Simulation summary

Formula	System	Functional	Remark	Surface-normal component of the infrared intensity per cell [km/mol]
alpha-cristobalite SiO2 (101) surface carrying 4.9 × 10¹⁴ single silanols/cm²	band of the Mo-C stretch of C bonded to Mo and O (mixed with the skeletal bend at C bonded to Mo and O; the higher in wavenumber of 2 such; one mode per cell) at the reacting site after the step Mo(CO)6 → Mo(CO)5* + CO, cell area 1.6 nm²	r2SCAN+rVV10	not checked against measurements; the product may have lower forms	0.2
clean Si(001)-(2×1) surface	band of the antisymmetric Si-H stretch of SiH2 bonded to C and Ge (one mode per cell) at the reacting site after the step SiH3CH3(g) → SiH2CH3* + H* (at neighbouring atoms of two dimers in one row (bare Ge and bare Ge)), cell area 2.4 nm²	PBEsol	not checked against measurements; the product may have lower forms	1.5